At the HSE06-D3//r²SCAN+rVV10 level, WF₆ adsorbed on a clean amorphous HfO₂ surface (molecular adsorption, coverage 0.84 nm⁻²) (remark: not checked against measurements; one small patch, and a learned potential made the glass; at best metastable, as a reacted form is lower in r2SCAN+rVV10; a bond of the surface opens) shows an adsorption energy (negative if bound) of -2.72 eV. At the RPBE on rescaled rev-vdW-DF2 geometries level, a single In-for-Zr substitution 4.3 Å under the terminating Si plane of ZrSi₂(021) (lattice constants c < a < b) (remark: the same calculation in rev-vdW-DF2 missed its lab check on pure metals) shows a substitution energy (In taken from gaseous InH3 minus 3/2 H2, Zr returned to solid Zr) of 3.21 eV. At the r²SCAN level, the Si_Ga–Cd_Ga center in wurtzite GaN (charge 0, C1 symmetry, local vibrational mode: the 7th highest of 10 found about its light atoms, mostly of atoms other than the defect's Si, in a phonon gap) (remark: the defect has a further local mode, which wasn't calculated) shows a share of the mode's kinetic energy (on an N 1.73 Å from the defect's Si) of 0.55, a share of the mode's kinetic energy (on an N 1.78 Å from the defect's Si, the higher in share of 2 such) of 0.11, a share of the mode's kinetic energy (on an N 1.78 Å from the defect's Si, the lower in share of 2 such) of 0.10, a share of the mode's kinetic energy (on a nearby N) of 0.05 and a share of the mode's kinetic energy (on an N 1.79 Å from the defect's Si) of 0.05. At the rev-vdW-DF2 level, Ru(Me-amd)2(CO)2 adsorbed on Ru(0001) precovered with 13.2 Al per nm² (1.59 nm² cell, Me-amd: N,N'-dimethylacetamidinate) (remark: the search may have missed a lower arrangement of the layer) shows a net Bader charge on the adsorbate of -1.99 e, a work function change on adsorption of -0.96 eV and a highest harmonic wavenumber of the adsorbate of 3091 cm-1. According to r²SCAN, a Zn atom (bonded to 4 O; 3.33 Å from the defect) at an O vacancy holding one H (charge -1; as H on metal; the missing O was bonded to 3 In; nearest metals In at 1.9 Å, In at 2.0 Å, In at 3.4 Å, In at 3.5 Å and Zn at 3.5 Å) in amorphous In-Zn-O with In:Zn = 5:1 (remark: not checked against measurements; a learned potential made the glass; it may ionize in a larger cell; metals trap two of the electrons, and in HSE06 such forms are almost never as stable as charge +1; without the cell's charged background, about 0.2 eV higher per unit of positive charge; with the core hole its sign may differ) has an initial-state Zn 1s binding-energy shift (relative to its element's mean in the defect-free film) of 0.41 eV and an initial-state Zn 1s binding-energy shift (relative to the same atom without the defect) of 0.06 eV. According to harmonic transition-state theory on RPBE//rev-vdW-DF2, the reaction N(CH3)2* → CH3NCH2* + H* on Si/Ti-terminated Ti5Si3(0001) (remark: the program warned about an electronic state; the saddle has no imaginary mode on a rigid slab; the saddle is mainly another motion than the bond's breaking) has a log10 of the forward rate constant in s⁻¹ (200 °C) of 4.9, a log10 of the forward rate constant in s⁻¹ (300 °C) of 6.3, a log10 of the forward rate constant in s⁻¹ (400 °C) of 7.3 and a log10 of the backward rate constant in s⁻¹ (300 °C, per site at unit coverages) of -3.9. According to RPBE//rev-vdW-DF2, the dissociation of adsorbed MoOCl₄ into adsorbed MoOCl₃ and Cl on CO-precovered Mo(321) (7.2 CO per nm²) (slab cell with a surface area of 1.11 nm²) (remark: the layer rearranges into a higher form than its reference, and a lower one may exist; it may split as it lands) has an activation barrier from the adsorbed reactant of 0.48 eV. According to r²SCAN on HSE06 geometries, the Siᵢ–Bi_Si center in diamond cubic Si (charge 0, spin 1/2, about Cs symmetry, nucleus: Bi with 5 Si at 2.53 to 3.06 Å, part of the defect and with the most spin) has a net spin on the atom (in its Voronoi cell) of 0.381 electrons. According to CCSD(T)//ωB97X-D3(BJ), the reaction of SiH(CH₃)(OCH₃)₂ with CH₃OH to form SiH(OCH₃)₃ and CH₄ in the gas phase (remark: the same calculation in ωB97M-V missed its lab check on activation energies) has an activation enthalpy at 298 K (from separated reactants, singlet path) of 155.2 kJ/mol. At the harmonic transition-state theory on optB88-vdW//rev-vdW-DF2 level, the reaction AlH3(N(CH3)3)* → AlH3* + N(CH3)3* on Al/Co-terminated CoAl(110) precovered with 17.6 Co per nm² (slab cell with a surface area of 0.91 nm²) (remark: the same calculation in rev-vdW-DF2 missed its lab check on clean surfaces' barriers; an adsorbed state may be short-lived; it may split as it lands; the barrier may be far too high, as the path may not begin at the reactant's lowest pose; the path may rise further; only an estimate, as no saddle converged; may be too fast, as any rise to the separated fragments isn't counted; further bonds break past the saddle) shows a log10 of the forward rate constant in s⁻¹ (200 °C) of -21.5, a log10 of the forward rate constant in s⁻¹ (300 °C) of -15.6 and a log10 of the forward rate constant in s⁻¹ (400 °C) of -11.4. According to r²SCAN on r²SCAN+rVV10 geometries, a C atom (in C5H7O2; bonded to O and 2 C; one of 2 alike) of reacted acetylacetone (enol) (split into C5H7O2 (on Al) and H (on O)) on clean amorphous Al₂O₃ surface (surface concentration Γ = 0.90 nm⁻²) (remark: one small patch, and a learned potential made the glass; other products may be lower) has a Bader charge of C (ground state) of 0.69 e. At the HSE06 level, the Zn_Al–Ge_Al center in wurtzite AlN (charge -1, spin 1/2, about C1 symmetry, nucleus: N with 3 Al at 1.87 to 1.89 Å and 1 Ge at 1.99 Å, 1.99 Å from the atom with the most spin) (remark: this charge is never the stable one) shows a net p spin on the atom (in its PAW sphere) of 0.086 electrons. According to HSE06 ΔSCF on r²SCAN+rVV10 geometries, an F atom (bonded to La of the surface; accepting 3 H bonds from O) of reacted XeF2 (split into Xe (with no bond to the surface) and 2 × F (on La)) on hydroxylated (0001) surface of hexagonal La₂O₃ with 10.0 OH groups per nm² (surface concentration Γ = 0.83 nm⁻²) (remark: its lab check passed, but had no case like this; one of several forms of this termination; the surface is metastable, as it has a lower form; other products may be lower; a little less sure, as it converged slowly) has a core-level F 1s binding energy (from the vacuum level of the adsorbate-free surface, calibrated to one measured line) of 686.42 eV. At the r²SCAN+rVV10 level, Mg-Zr co-doped wurtzite Al₀.₇₅Sc₀.₂₅N with 2.08% Mg and 2.08% Zr on the cation sites (σ = 0, Al₃₄Sc₁₂ZrMgN₄₈ SQS (one configuration), lowest path found for P reversal of 48 f.u., no constraint on the path) (remark: not checked against measurements) shows a switching barrier of 73.8 meV per formula unit. At the HSE06 ΔSCF on r²SCAN+rVV10 geometries level, a Cl atom (bonded to Ta; Cl-Ta 2.25 Å) of intact adsorbed TaCl5 on amorphous SiO2 with 4.1 Si-CH3 per nm² (coverage 0.69 per nm²) (remark: not checked against measurements; one small patch, and a learned potential made the glass) shows a core-level Cl 2p3/2 binding-energy shift (relative to Cl bonded to Ta in gaseous TaCl5, a mean over 5 such atoms) of -1.07 eV. According to DD-RSH-CAM, vanadium (V, which isn't a vacancy) on Al's site in MgAl2O4 spinel (Fd-3m) has a distance from the V atom to its nearest neighbour, O (charge -1) of 2.09 Å and a displacement of the V atom from the lattice site (charge -1) of 0.00 Å.